Computed values

CuAu-ordered CuInS2 (P-4m2), As substituting for In, 1 in 8 / r²SCAN / substitution energy: 2.55 eV
indium aluminum arsenide (InAl₂As₃) (Cc), Ga_In defect, 1 in 8 / PET-OMat-S (machine-learned potential) / substitution energy: -0.16 eV
AlB2-type manganese diboride (P6/mmm), Cu_Mn defect, 1 in 8 / PET-OMat-S (machine-learned potential) / substitution energy: 2.73 eV
tetragonal scheelite bismuth orthovanadate, Mn_V defect, 1 in 4 / LDA (remark: doubtful: it includes the strain energy of another functional's geometry) / substitution energy: 3.61 eV
intermetallic MgNiSn₂ (Cmmm), Pd_Ni defect, 1 in 9 / MACE-MPA-0 (machine-learned potential) / substitution energy: -0.84 eV
D019 MoCo3 (P63/mmc), Pb substituting for Co, 1 in 18 / GGA-PBEsol / substitution energy: 3.13 eV
Li2ZnGeSe4 (Pc), Pb substituting for Li (site 1 of 2), 1 in 8 / PET-MAD-S 1.6+D3(BJ) (machine-learned potential) / substitution energy: 2.26 eV
intermetallic Ba₅InAl₅ (P6̄m2), Sn_Al defect (4-fold site), 1 in 15 / MACE-MPA-0 (machine-learned potential) / substitution energy: -0.45 eV
Fe₅B₂Si (I4/mcm), Ni_Fe defect (3-fold site), 1 in 20 / LDA (remark: doubtful: it includes the strain energy of another functional's geometry) / substitution energy: 0.07 eV
NbPt (P4/mmm), Zr substituting for Nb, 1 in 16 / HSE / substitution energy: -0.33 eV
AuCu3 (P63/mmc), Ni substituting for Cu, 1 in 18 / r²SCAN (remark: doubtful) / substitution energy: 0.17 eV
intermetallic RuZnSn₄ (I4/mcm), Mn_Ru defect, 1 in 4 / GGA-PBEsol / substitution energy: 0.83 eV
intermetallic PtAg₃ (Pm3̄m), Sb_Ag defect, 1 in 24 / HSE / substitution energy: -0.99 eV
wadsleyite-type zinc orthosilicate, Pb_Zn defect (site 3 of 3), 1 in 8 / SevenNet-0 (machine-learned potential) / substitution energy: 2.36 eV
layered perovskite Sr2RuO4 (I4/mmm), N substituting for O (next to 1 Ru), 1 in 20 / HSE / substitution energy: 3.37 eV
yttrium scandium oxide (Y₃ScO₆) (Cmc2₁), Hf_Sc defect, 1 in 4 / HSE / substitution energy: 2.22 eV